Computed values

1. amorphous SiO2 with 4.1 OH per nm², reaction [C4H12NSi]* + Ru(cymene)(chd) → [C4H12NSi]Ru(cymene)* + chd (Ru(cymene)(chd) = (1,3-cyclohexadiene)(p-cymene)ruthenium) at a full inhibitor layer of bis(dimethylamino)dimethylsilane (bound by SiMe2(NMe2)2 + H* → SiC4H12N* + C2H7N; 2.1 per nm²), less one molecule per cell,, 1.45 nm² cell, gas at 10 Pa: transition-state theory on HSE06-D3(BJ)//r²SCAN+rVV10 (remark: not checked against measurements; from a constrained structure, not a true saddle; one patch of a glass that a learned potential made; other bonds change too; the reference layer relaxed to a lower form; the separated products may be too high; the slab has a lower form; the true top may be higher; with estimated vibrations) log10 of the net rate per site in s⁻¹ at 150 °C, for this reaction in the absence of competing ones -26.5, log10 of the net rate per site in s⁻¹ at 250 °C, for this reaction in the absence of competing ones -22.0, log10 of the net rate per site in s⁻¹ at 350 °C, for this reaction in the absence of competing ones -19.0